Formula	Symmetry	System	Theory	Remark	Highest spin moment of any atom [μ_B]
WCrO6	P4/mmm	-3% biaxial strain in the (001) plane, other dimensions held	WC	doubtful	0.125